DFT results

Compound; Symmetry; System; Theory; Result
Rb2TeO3; P321, No. 150; -; PBEsol; computed smallest direct gap 3.674 eV
HgZn3S4; Cm, No. 8; -; r²SCANh; computed smallest direct gap 2.212 eV
Ca4AsSe2Cl; I4/mmm, No. 139; in the Ca4AsS2Cl lattice; LDA; computed smallest direct gap 1.142 eV
InPS3; Cmc21; -; HSE06+D3(BJ); "computed smallest direct gap 1.561 eV; hole mass (harmonic mean over directions) 0.554 m_e"